First-principles data

When rhombohedral B2O6SrTl (#148) is calculated with DFT (LDA), the V/N is 12.5 Å^3/atom. We ran mBEEF on orthorhombic Ag2Se4SiZn (#31) and found that its ΔHf is -0.40 eV atom⁻¹.